First-principles data

Crystal; Case; Theory; Remark; Energy of segregation from the same kind of site in bulk NiSi to the most stable site (negative if bound) [eV]
(110)-twinned MnP-type NiSi with Ni replaced by Ti at the twin boundary; 1.47 solute atoms per nm²; DFT-PBEsol; not checked against measurements; -0.69